According to DFT (r2SCAN), an O atom (neighbours Ga at 1.81 Å (which has 4 O), Ga at 1.86 Å (4 O), In at 2.12 Å (6 O); 2.06 Å from the defect) at an O vacancy (charge +2; the missing O was bonded to 1 In and 2 Ga; nearest metals Ga at 2.3 Å, Ga at 2.4 Å, In at 2.6 Å, Zn at 2.8 Å and Ga at 3.1 Å) in non-crystalline In–Ga–Zn oxide with [In]:[Ga]:[Zn] = 2:3:1 (remark: not checked against measurements; a learned potential made the glass; includes a lasting rearrangement of the glass; without the cell's charged background, about 0.2 eV higher per unit of positive charge; with the core hole its sign may differ) has an initial-state O 1s core-level binding energy shift relative to the O average in the defect-free film of 0.45 eV and an initial-state O 1s core-level binding energy shift relative to the same atom in the defect-free structure of 0.72 eV.
According to DFT (r2SCAN), an O atom (neighbours Zn at 1.95 Å (which has 4 O), In at 2.10 Å (5 O), In at 2.16 Å (6 O), In at 2.28 Å (6 O)) in amorphous In-Zn-O with In:Zn = 2:1 (defect-free, melt-quenched sample 3) (remark: not checked against measurements; a learned potential made the glass) has an initial-state O 1s core-level binding energy shift relative to the O average in the defect-free film of 0.31 eV.